Calculated properties

CAM-B3LYP gives Sr3MnN3 (space group Cmcm) a calculated widest DOS gap near the Fermi level EF of 4.384 eV, a calculated energy gap between occupied and unoccupied states of 4.384 eV and a maximum spin magnetic moment on a single atom of 1.796 Bohr magnetons.